DFT results

Calculations on strontium incorporated on the indium sublattice in InSiTe$_3$ (P$\bar{3}$1m, No. 162) (substitution level 1/6) with rVV10 yield a lattice constant a of 7.238 Å, a lattice constant c of 7.279 Å, a mean distance from the doped site to its 6 nearest neighbours of 3.260 Å and a change in volume per atom of 2.161 %.